Calculated properties

1. ordered In0.2Ga0.8As (space group I-4m2, No. 119): PET-OMat-S+D3(BJ) (machine-learned potential) compression modulus 64 GPa